Computed values

When molybdenum (110) surface, bare before adsorption, with 1.2 × 10¹⁴ S atoms/cm² adsorbed (surface unit cell of 0.84 nm²) is calculated with r2SCAN+rVV10 (remark: from a provisional projection), the ⟨ICOHP⟩ of intact Mo–Mo back bonds, before modification, surface Mo sites taking up 1 added S is -2.27 eV and the final-state average ICOHP of the unbroken back bonds to Mo of surface Mo atoms having 1 added S neighbors is -2.09 eV.
We ran r2SCAN+rVV10 on initially bare α-MoO3(010), after adsorbing 10.8 HF per nm² (1.29 nm² cell) (remark: a rebuilt layer, which a real surface needn't reach; from a provisional projection; the slab may be too thin) and found that its mean ICOHP in the starting surface of the oxygen–molybdenum back bonds that remain intact, surface O subsequently bonded to 1 added H is -7.20 eV and its ICOHP_avg,after of retained O–Mo back bonds for surface O coordinated by 1 added H is -5.37 eV.
We ran r2SCAN+rVV10 on monolayer MoS2, after replacing 0.7 S per nm² by 2 O each (1.40 nm² cell) (remark: from a provisional projection) and found that its mean ICOHP in the starting surface of the sulfur–molybdenum back bonds that remain intact, surface S subsequently bonded to 1 added O is -3.46 eV and its ICOHP_avg,after of retained S–Mo back bonds for surface S coordinated by 1 added O is -3.52 eV.